1. CsUO3Cl [P2_1/m]: r²SCAN wave-like tunneling fraction of the lattice thermal conductivity at 300 K calculated with r2SCAN 14 %, κ_L,max/κ_L,min at 300 K (r2SCAN, BTE) 5.51, worst-direction phonon thermal conductivity k_ph at 300 K (Boltzmann transport, r2SCAN) 0.39 W/m-K, average frequency-normalised phonon broadening at 300 K at the r2SCAN level 4.8 %, lattice contribution to the thermal conductivity at 300 K, maximized over direction (Boltzmann equation, r2SCAN functional) 2.15 W/m-K, directionally averaged lattice thermal conductivity κ_l at 300 K for a monoisotopic composition (Peierls–Boltzmann equation, r2SCAN) 1.05 W/m-K
2. lanthanum lutetium sulfide LaLuS3 [Pnma]: r²SCAN wave-like tunneling fraction of the lattice thermal conductivity at 300 K calculated with r2SCAN 11 %, κ_L,max/κ_L,min at 300 K (r2SCAN, BTE) 1.43, worst-direction phonon thermal conductivity k_ph at 300 K (Boltzmann transport, r2SCAN) 1.61 W/m-K, average frequency-normalised phonon broadening at 300 K at the r2SCAN level 2.5 %, lattice contribution to the thermal conductivity at 300 K, maximized over direction (Boltzmann equation, r2SCAN functional) 2.31 W/m-K, Λ_50 at 300 K (phonon BTE, r2SCAN) 29.3 nm